First-principles data

r2SCAN+rVV10 gives Ba3Sn2Sb2 (C2/m) a DOS at the Fermi level (SOC included) of 0.006 per eV per atom.
hybrid DFT (HSE06) predicts that Sr2CoTcO6 (P-1) has a calculated Eg of 1.38 eV.
DFT (r2SCAN) gives LiBi3O4At2 (Amm2) an energy separation between the two highest valence bands of 0.17 eV.
DFT (r2SCAN) gives CsPb(CO3)2 (C2/c) a real permittivity ε′ at 633 nm of 3.0 and an imaginary part of the relative permittivity at 633 nm of 0.71.
DFT (r2SCAN) predicts that La9In5S21 (R3) has an enthalpy of formation of -1.90 eV per atom.
r2SCAN+rVV10 shifted to the HSE06 gap gives Ag2CuPdCl6 (P1) a n (λ = 589 nm, E at 43° to c) of 2.18, a RI at 589 nm (vibration direction 29° from b) of 2.81 and a n (λ = 589 nm, E at 60° to c) of 2.85.
DFT (r2SCAN) predicts that Y4GaGeN (Cmcm) has an absorption cross section per particle volume (C_abs/V) for a small sphere immersed in water, 400 to 700 nm of 19 μm²/μm³ and an absorption cross section per particle volume (C_abs/V) for a small sphere immersed in water, 700 to 1350 nm of 5.3 μm²/μm³.
DFT (r2SCAN) predicts that TiMoAs (P-62m) has an elastic stiffness C11 of 330 GPa, an elastic stiffness C12 of 171 GPa, an elastic stiffness C13 of 124 GPa, an elastic stiffness C33 of 284 GPa and an elastic stiffness C44 of 105 GPa.
r2SCAN+rVV10 gives PtTe2I (C2/m) a CIELAB lightness L* of 80, a CIELAB a* of -4, a CIE 1976 b* coordinate of -4 and a colour coordinate C* (CIELAB) of 6.
DFT (r2SCAN) gives TiCoIrIn (F-43m) a per-atom electron population of the occupied Ti(3d) states of 2.8, a normalized first moment of the occupied Ti 3d projected density of states about EF of -2.38 eV, a per-atom electron population of the occupied Co(3d) states of 7.8, a normalized first moment of the occupied Co 3d projected density of states about EF of -2.20 eV, a per-atom electron population of the occupied Ir(5d) states of 8.1 and a normalized first moment of the occupied Ir 5d projected density of states about EF of -3.09 eV.
DFT (r2SCAN) gives Cu2ZnO4 (I41/amd) a per-atom electron population of the occupied Cu(3d) states of 9.0, an occupied Cu 3d band center relative to the valence band maximum of -2.96 eV, a per-atom electron population of the occupied Zn(3d) states of 9.9, an occupied Zn 3d band center relative to the valence band maximum of -4.92 eV, a per-atom electron population of the occupied O(2p) states of 5.1 and an occupied O 2p band center relative to the valence band maximum of -3.31 eV.
r2SCAN+SOC gives ZrMnNi4 (F-43m) a m_orb(Zr) for M ∥ a of -0.005 μ_B, a m_orb(Mn) for M ∥ a of 0.007 μ_B and a m_orb(Ni) for M ∥ a of 0.023 μ_B.
DFT (r2SCAN) gives Sc2Ni4P3 (P-62m) a minimum Ni–P interatomic distance of 2.13 Å and a minimum Sc–P interatomic distance of 2.55 Å.
r2SCAN+rVV10 gives Te2O3F2 (P-1) an average volume per atom of 14.2 Å3/atom.
r2SCAN+rVV10 predicts that C12H18Cl2N2PdS (P-1) has an energy separation between the two highest valence bands of 0.05 eV.
DFT (r2SCAN) gives Y3CoPd (C2/m) a largest magnetic moment from the spin density integrated over an atomic sphere of 1.00 μ_B.